r2SCANh run on LuLiSSe (R-3m, rhombohedral) finished: computed direct band gap = 3.830 eV